Simulation summary

## elemental silicon (Si) (space group #178)
r2SCAN results
bulk modulus B: 86 GPa
lab value: Si (Fd-3m): bulk modulus 99 GPa (experimental reference value)

## monoclinic Ni2ZnB (space group C2/m)
r2SCAN results
bulk modulus B: 193 GPa

## Tl$_{4}$BaTe$_{3}$ (space group #140)
r²SCAN+rVV10 results
bulk modulus B: 28 GPa

## Sn$_{2}$(PO$_{4}$)I (space group #40)
r²SCAN+rVV10 results
bulk modulus B: 30 GPa

## ReCoGa4 (space group F222)
r2SCAN results
bulk modulus B: 171 GPa

## ScZrP (space group P-3m1)
r2SCAN results
bulk modulus B: 82 GPa

## Ti$_{4}$Be$_{3}$Si$_{3}$ (space group #47)
r2SCAN results
bulk modulus B: 142 GPa

## Zn$_{2}$Be$_{3}$Si$_{5}$N$_{10}$ (space group #1)
r2SCAN results
bulk modulus B: 221 GPa

## GdPt9 (space group R-3m)
PBE results
bulk modulus B: 195 GPa

## Ti5SnC3S (space group R3m)
r2SCAN results
bulk modulus B: 175 GPa

## GdZnAl (space group P63/mmc)
r2SCAN results
bulk modulus B: 73 GPa

## AuIn$_{3}$Sb$_{2}$Te$_{2}$ (space group #115)
r²SCAN+rVV10 results
bulk modulus B: 48 GPa

## TmPt2In (space group Fm-3m)
PBE results
bulk modulus B: 128 GPa

## Ni$_{4}$CuAl$_{3}$ (space group #166)
PBE results
bulk modulus B: 162 GPa

## Ba$_{2}$Ir$_{3}$B$_{2}$ (space group #166), NSP calculation
r2SCAN results
bulk modulus B: 134 GPa

## MgFeS$_{2}$ (space group #166)
r2SCAN results
bulk modulus B: 86 GPa

## HfGeF$_{8}$ (space group #15)
r²SCAN+rVV10 results
bulk modulus B: 82 GPa

## β-chromic phosphate
r²SCAN+U results
bulk modulus B: 133 GPa

## normal spinel magnesium indate
PBE results
bulk modulus B: 130 GPa

## L21 Ru$_{2}$ZrSn
PBE results
bulk modulus B: 193 GPa

## Fr$_{3}$AuPb$_{4}$ (space group #115)
r²SCAN+rVV10 results
bulk modulus B: 15 GPa

## Ho$_{2}$AlSi$_{2}$ (space group #71)
PBE results
bulk modulus B: 91 GPa

## Y$_{3}$Ta$_{2}$N$_{6}$ (space group #139)
r2SCAN results
bulk modulus B: 189 GPa

## LiScHf$_{2}$N$_{4}$ (space group #119)
r2SCAN results
bulk modulus B: 216 GPa

## NaOH (space group R-3)
PBE results
bulk modulus B: 17 GPa

## NdFe4Sb12 (space group Im-3)
r2SCAN results
bulk modulus B: 76 GPa

## IrMoO$_{4}$ (space group #113)
PBE results
bulk modulus B: 249 GPa

## RbBeP (space group C2/m)
r²SCAN+rVV10 results
bulk modulus B: 31 GPa

## CeCdF$_{6}$ (space group #31)
r2SCAN results
bulk modulus B: 74 GPa

## CeNi$_{4}$Zn (space group #187)
r2SCAN results
bulk modulus B: 143 GPa

## UO2Cl2 (space group Pnma)
r2SCAN results
bulk modulus B: 28 GPa

## AgTaB$_{2}$O$_{6}$ (space group #31)
r2SCAN results
bulk modulus B: 42 GPa